Computed values

- fluorinated monoclinic HfO2(001) with 7.6 × 10¹⁴ bridging F atoms/cm², F atom (bonded to Mo; F-Mo 1.83 Å) of intact adsorbed MoF6, adsorbate coverage of 0.95 per nm²: HSE06 ΔSCF on r2SCAN+rVV10 geometries (remark: not checked against measurements; one of several forms of this termination; the surface is metastable, as it has a lower form; partly dissociated, with a bond stretched by over 18%; at best metastable, as a reacted form is lower; less sure, as electrons probably drifted into a level that the hole pulls down) F 1s BE shift (reference: F attached to Mo in MoF6 vapor) -2.04 eV
- adsorbate-free In2O3(111) in the bixbyite structure, F atom (bonded to Mo; one of 4 alike) of intact adsorbed MoF6, adsorbate coverage of 0.56 per nm²: PBEsol ΔSCF on r2SCAN+rVV10 geometries (remark: not checked against measurements; partly dissociated, with a bond stretched by over 18%; at best metastable, as a reacted form is lower; a bond of the surface opens) F 1s BE shift (reference: F attached to Mo in MoF6 vapor) -3.62 eV
- pristine Ir(111), F atom (bonded to Ta; 3.1 Å above the adsorbate-free surface's top heavy atom; one of 2 alike) of intact adsorbed TaF5, adsorbate coverage of 0.98 per nm²: RPBE ΔSCF on r2SCAN+rVV10 geometries (remark: not checked against measurements) ΔEB(F 1s) + Φ(adsorbate-free surface), relative to the average over 5 F bonded to Ta in gaseous TaF5 -3.11 eV
- hydroxylated m-ZrO2(-111) at a bridging OH coverage of 4.5 nm⁻², F atom (bonded to Si, and to Zr of the surface; one of 2 alike) of intact adsorbed SiF4, adsorbate coverage of 0.75 per nm²: HSE06 ΔSCF on r2SCAN+rVV10 geometries (remark: not checked against measurements; a bond of the surface opens) F 1s BE shift (reference: F attached to Si in SiF4 vapor) -4.46 eV
- clean (100) surface of TiN, F atom (in C4F5; bonded to C, and to Ti of the surface) of reacted hexafluorobutadiene (split into C4F5 (on Ti) and F (on Ti)), adsorbate coverage of 0.86 per nm²: PBEsol ΔSCF on r2SCAN+rVV10 geometries (remark: not checked against measurements; other products may be lower) ΔEB(F 1s) + Φ(adsorbate-free surface), relative to gaseous C4F6 F bonded to C at 1.35 Å -3.43 eV